First-principles data

The recoil ejection of H from the surface of β polymorph of Si₃N₄ with 4.5 NH₂ and 4.5 NH per nm² on its (101̄0) facet (kick along the outward normal to the H atom, which has 1 H-N bond to the surface and is outermost, 1.32 nm² cell at 0 K) was studied in DFT-r2SCAN, where its initial length of the H–N bond to the surface equals 1.02 Å, its net atomic charge from Bader analysis of the H atom about to be kicked equals 0.41 e and its average net atomic charge (Bader) per N atom bonded to it before the recoil is applied equals -1.64 e. The etch step (*O)3Si(OH) + HCl(g) → (*O)2SiCl(OH) + *OH (HCl breaking the Si-O back bond) on amorphous SiO₂ (4.1 OH/nm²) (at a site where one Si atom starts bonded to O at 1.60, O at 1.63, O at 1.64, O at 1.64 Å, 1.45 nm² cell) was studied in ωB97M-V//r²SCAN+rVV10 (remark: not checked against measurements; one patch of a glass that a learned potential made; one site of one small amorphous model; the surface is metastable, as it has a lower form), where its reactant adsorption energy before reaction (negative means binding) equals -0.33 eV, its product energy with respect to the separated reactants equals -0.50 eV and its energy of reaction at the most stable site found, referenced to the separated reactants equals -1.07 eV. HfCl4 adsorbed on a full inhibitor layer of acetic acid (bound by AcOH + OH* → C2H3O2* + H2O; 5.7 per nm²) on w-CoO(0001) with a bridging OH density of 5.7 × 10¹⁴ cm⁻² (Co native oxide model) (1.40 nm² cell, gas at 10 Pa) was studied in transition-state theory on rev-vdW-DF2//r²SCAN+rVV10 (remark: not checked against measurements; this method nearly closes the oxide's gap; with estimated vibrations), where its log10 θeq of the intact molecule at 250 °C, neglecting reactions equals -11.7. The Mg_Hf–Hᵢ center in ordered Hf₀.₅Zr₀.₅O₂ (space group Pc, no. 7) (polar orthorhombic phase, Hf and Zr in alternate (001) planes, charge -1, C1 symmetry, local vibrational mode: the highest of 2, mainly a stretch of O-H) was studied in RPBE at r²SCAN's lattice, where its harm. freq. equals 3560 cm⁻¹. a single Rh adatom at an Ag-substituted A-type step of Rh(111), with every second edge atom replaced by Ag was studied in RPBE (remark: the same calculation in r2SCAN+rVV10 missed its lab check on metal adatoms; the adatom is metastable, as it's lower once it enters or rearranges the surface; the added element's arrangement is assumed), where its adatom adsorption energy at the lower step edge, referenced to the isolated atom (negative if bound) equals -4.478 eV. Within RPBE//rev-vdW-DF2, NiF₃ (space group R3̄, no. 148) (remark: not checked against measurements; open d shells are described poorly without a U) is found to have a harmonic-phonon reaction enthalpy for formation from solid Ni and F₂ gas (298 K, 1 bar) of -1.459 eV per atom. A surface Al atom (bonded to 5 O, and to N of the adsorbate; 1.9 Å below the adsorbate-free surface's top heavy atom) beside intact adsorbed BuNH2 on amorphous Al₂O₃ with a surface OH density of 7.2 nm⁻² (coverage 0.90 per nm²) was studied in r²SCAN ΔSCF on r²SCAN+rVV10 geometries (remark: one small patch, and a learned potential made the glass; the surface is metastable, as it has a lower form), where its EB(Al 2p3/2) − EB(substrate Al 2p3/2) equals 0.58 eV, its Al 2p3/2 core-level shift excluding final-state screening, relative to the same line of the substrate equals 0.49 eV and its Al 2p3/2 final-state shift vs. the substrate line equals 0.09 eV. Within rev-vdW-DF2, the H-transfer step from adsorbed BH₂N(CH₃)₂ to the Mo(110) surface, BH₂N(CH₃)₂* → BHN(CH₃)₂* + H* (remark: not checked against measurements) is found to have a ΔE_rxn (species adsorbed separately) of 0.02 eV. Within ωB97X-D3(BJ), gaseous Si(allyl)F3⁺ (doublet, cation of: (allyl)trifluorosilane) is found to have a q_Hirshfeld(Si) of 0.70 e, a stockholder (Hirshfeld) charge of the coordinated allyl of 0.72 e, a Hirshfeld atomic charge of each F of -0.14 e, a Hirshfeld spin population on the Si atom of 0.07, a Hirshfeld spin population on the allyl ligand of 0.90 and an unpaired spin population on each fluorine from Hirshfeld analysis of 0.01. Within DFT-PBEsol, an anatase-type TiO₂–ZrO₂ superlattice with (001) stacking (3 and 1 cation planes in turn, stress-free, space group C2) (remark: not checked against measurements) is found to have an ω_min of the optical phonons at Γ (24-atom cell, nonanalytic term excluded) of 31 cm⁻¹ and a maximum zone-center optical frequency ω_max for the 24-atom cell excluding LO-TO splitting of 844 cm⁻¹. V_O defect in the interface region of a-Al₂O₃ on a-InGaZnO₄ (2.0 Å into the amorphous Al2O3 from interface 2) was studied in TASK (remark: one site in one model; a metastable level in HSE06; the same calculation in HSE06 missed its lab check), where its trap energy ET − EV for the +1/0 transition, with respect to the a-InGaZnO₄ valence band equals 2.27 eV. Ag on Ti's site in amorphous TiN (mean over sites) was studied in PBEsol on r²SCAN geometries (remark: not checked against measurements; a learned potential made the glass; only 1 site gave a value; sites were chosen for an easy hop of the host's atom), where its Em into a neighbouring V_Ti equals 0.57 eV and its vacancy-mechanism activation energy referenced to Ti self-diffusion, ΔEm − Eb with Eb positive for attraction equals -0.31 eV. The reaction P-O + NH3 → P-NH2 + H-O of one molecule with one P-O bond in Si₂₈B₆P₄O₇₅ glass (a borophosphosilicate with Si, B and P in the atomic proportions 14:3:2) (at one 1.56 Å bond picked for a low transition state, with the attacked P bonded to 4 O, and the leaving O to 1 B and 1 P at an angle of 110° to the bond, in the product) was studied in r²SCAN+rVV10 (remark: the glass is a bond-switching model; other bonds change too), where its P(attacked)–O(leaving) distance equals 2.68 Å, its d(P–N) between the attacked atom and the N from the molecule equals 1.61 Å, its N–H distance (N from the molecule, H the transferred atom) equals 3.23 Å and its distance between the leaving-group oxygen and the transferring hydrogen equals 0.96 Å. Within HSE06 on r²SCAN geometries, an O atom (neighbours Ga at 1.88 Å (which has 4 O), Ga at 1.91 Å (4 O), Zn at 2.05 Å (4 O), Zn at 2.23 Å (4 O); 2.73 Å from the defect) at an O vacancy holding two H (charge 0; as two H on metals; the missing O was bonded to 2 Ga and 1 Zn; nearest metals Ga at 1.9 Å, Zn at 2.1 Å, Ga at 2.5 Å, Ga at 3.1 Å and Zn at 3.4 Å) in amorphous InGaZnO₄ (remark: such values missed their lab check; a learned potential made the glass) is found to have a C_Q(¹⁷O) of 4.24 MHz and a quadrupole asymmetry parameter η of 0.35. Within HISS, vacant O site in amorphous In–Ga–Zn oxide (In:Ga:Zn = 1:1:2) (162-atom sample no. 4) (remark: a learned potential made the glass; not checked against measurements) is found to have a depth of the thermodynamic transition level ε(+2/0) below the CBM, using the most stable site for each charge of 0.40 eV. Within HSE06 on r²SCAN+rVV10 geometries, vacancy-compensated Sr-doped Pca2₁ ZrO₂, Sr on 3.12% of cation sites and vacancies on 1.56% of O sites (clamped to the polar phase's (111) plane at +1% biaxial strain, in its own lowest orientation, one quasi-random Zr31SrO63 cell) (remark: not checked against measurements) is found to have a highest occupied state relative to that of the polar Pca2_1 film (anion alignment) of 0.00 eV and a conduction band minimum relative to that of the polar Pca21 film (aligned at the anions) of 0.00 eV. Within harmonic transition-state theory on RPBE//rev-vdW-DF2, the reaction AlH(acac)* → Al(acac)* + H* on Al/Rh-terminated RhAl(110) (acac: acetylacetonate) (remark: an earlier saddle may be higher) is found to have a 200 °C forward rate constant, log10(k/s⁻¹) of 12.2, a 300 °C forward rate constant, log10(k/s⁻¹) of 12.4, a 400 °C forward rate constant, log10(k/s⁻¹) of 12.6 and a base-10 logarithm of the per-site reverse rate constant in s⁻¹ at 300 °C and unit coverages of 12.1. Within DFT-r2SCAN, C on Si's site next to interstitial H in diamond cubic Si (space group Fd-3m) (charge 0, C3v symmetry, local vibrational mode: the highest of 4, mainly a stretch of C-H) is found to have a harm. freq. of 2544 cm⁻¹, a vibrational wavenumber in the harmonic approximation using a cell with 64 sites and a single k point of 2559 cm⁻¹, a harmonic wavenumber with deuterium substituted for the hydrogen atom of the defect of 1868 cm⁻¹ and a harmonic vibrational wavenumber after ¹²C → ¹³C isotopic substitution of the defect's C of 2536 cm⁻¹. Within DFT-r2SCAN, C on O's site with added H near the interface of amorphous SiO₂ on amorphous InGaZnO₄ (model 2) (1.7 Å into the amorphous SiO2 from interface 1) (remark: one site in one model; not checked against measurements) is found to have a H dissociation energy to interstitial H 5.0 Å into a-SiO₂, EF at mid-gap of a-InGaZnO₄ of 0.94 eV and a binding energy versus interstitial H 5.0 Å into amorphous SiO₂, positive if bound, n-type limit with EF at the a-InGaZnO₄ CBM of 1.88 eV. Within a collision-limit estimate on PBE0-D3(BJ) with Lindemann falloff, the gas-phase reaction N2 → 2 N (remark: not checked against measurements) is found to have a common logarithm of an upper bound to k in s⁻¹ at 300 °C, N₂ bath gas at 100 Pa of -78.0. AlCl3 adsorbed on zinc-blende ZnS(110), with one H2S for each top Zn, a third of them split into SH and H (coverage 0.82 per nm², intact) was studied in r²SCAN+rVV10, where its substrate deformation energy E_def,sub equals 0.28 eV, its adsorbate distortion energy equals 0.52 eV, its interaction energy of the deformed adsorbate and surface equals -2.41 eV, its nonlocal dispersion contribution to the adsorption energy equals -0.30 eV, its zero-point energy change upon adsorption (ΔZPE) equals 0.02 eV and its maximum adsorbate vibrational wavenumber (harmonic approximation) equals 567 cm⁻¹. Within RPBE//r²SCAN+rVV10, the reaction SiHCl3(g) → SiHCl2* + Cl* (dissociative adsorption; SiHCl2 goes to the Ge atom and Cl to the Si atom) at the two atoms of one dimer (bare Si and bare Ge) on otherwise H-terminated Si₀.₇₅Ge₀.₂₅(001)-(2×1), coherently strained to Si (−1.0% strain) (2.36 nm² cell) (remark: not checked against measurements; one random arrangement of the alloy) is found to have a reactant adsorption energy (negative if bound) of 0.16 eV and an E_rxn (product vs. separated reactants) of -1.21 eV. gaseous PdO (name: palladium monoxide) was studied in ωB97M-V//ωB97X-D3(BJ) (remark: not checked against measurements; unsure, as CCSD(T) disagrees), where its vertical EA equals 1.40 eV, its AEA equals 1.40 eV and its anion VDE equals 1.41 eV. Within LAK on r²SCAN geometries, a Zn atom (bonded to 4 O; 3.92 Å from the defect) at an O vacancy holding one H (charge -1; as H on metal; the missing O was bonded to 1 In, 1 Ga and 1 Zn; nearest metals In at 1.7 Å, In at 2.0 Å, In at 2.3 Å, Zn at 2.3 Å and Zn at 3.7 Å) in amorphous In-Ga-Zn oxide (In:Ga:Zn = 5:1:6) (remark: such values missed their lab check; a learned potential made the glass; the structure isn't a minimum in HSE06; metals trap two of the electrons, and in HSE06 such forms are almost never as stable as charge +1) is found to have a ⁶⁷Zn quadrupolar coupling constant C_Q of -18.7 MHz. An O atom (neighbours Zn at 1.96 Å (which has 4 O), In at 2.04 Å (5 O), In at 2.15 Å (5 O), In at 2.41 Å (6 O)) in amorphous multicomponent oxide with In, Ga and Zn cations in a mole ratio of 5:1:3 (defect-free, quenched sample 4) was studied in HSE06 ΔSCF on r²SCAN geometries (remark: not checked against measurements; a learned potential made the glass), where its O 1s binding energy relative to the average for oxygen in the defect-free film equals 0.06 eV. Within DD-PBE0 on HSE06 geometries, the point defect v_Si in zinc-blende Si₀.₅Ge₀.₅ (an ordered alloy, charge -1, spin 3/2, about Td symmetry, nucleus: Si with 4 Ge at 2.40 to 2.41 Å, 6.17 Å from the atom with the most spin, mean of 12 alike) (remark: the isotropic part lacks core polarization) is found to have an isotropic hyperfine interaction with the ²⁹Si nucleus of -3.49 MHz and an A_dip(²⁹Si) (A∥ = A_iso + 2A_dip) of -0.75 MHz. Within RPBE//rev-vdW-DF2, Ru(cyclo[C(CHCH3)CHCHCHCH])(dmpd) adsorbed on Ru(0001) (dmpd: 2,4-dimethylpentadienyl) (remark: the same calculation in rev-vdW-DF2 missed its lab check) is found to have a formation energy, ΔE_form, using solid Ru, CH₄ gas and H₂ gas as references of 16.13 eV. Within DFT-HSE06, the Σ21 (4-21)[11-2] symmetric tilt grain boundary in rock-salt MgO (remark: not checked against measurements) is found to have a grain-boundary energy, γGB of 2.268 J m⁻². An O atom (neighbours Ga at 1.82 Å (which has 5 O), Ga at 1.84 Å (4 O), Ga at 1.89 Å (4 O); 3.07 Å from the defect) at an O vacancy (charge +2; the missing O was bonded to 3 Ga; nearest metals Ga at 2.2 Å, Ga at 2.4 Å, Ga at 2.7 Å, Ga at 3.4 Å and Ga at 3.5 Å) in amorphous Ga₂O₃ was studied in HSE06 ΔSCF on r²SCAN geometries (remark: not checked against measurements; a learned potential made the glass; without the cell's charged background, about 0.2 eV higher per unit of positive charge), where its O 1s binding energy relative to the average for oxygen in the defect-free film equals 0.39 eV. The coherent twin boundary on (111) in SiC (space group F-43m) (a rotation twin, with 2×10²⁰ free electrons per cm³) was studied in DFT-r2SCAN (remark: not checked against measurements), where its fault energy per unit area equals 5.4 mJ/m². Within HSE06 ΔSCF on r²SCAN+rVV10 geometries, a Hf atom (in C9H24HfN3; bonded to 3 N, and to 2 O of the surface) of the adsorbed product of the step Hf(NEtMe)4 → Hf(NEtMe)3* + NEtMe* on bare wurtzite ZnO(10-10) (coverage 0.75 per nm²) (remark: not checked against measurements; the product may have lower forms; less sure for a transition metal in a compound) is found to have a shift in Hf 4f7/2 binding energy from that of Hf with 4 N nearest neighbours in Hf(NEtMe)4 vapour of 1.07 eV. Within DFT-PBEsol, La₄B₄Cl₅ (space group C2/m, no. 12) (r2SCAN structure, axes b < c < a) is found to have a ⟨vF⟩ of 6.62 ×10⁵ m/s.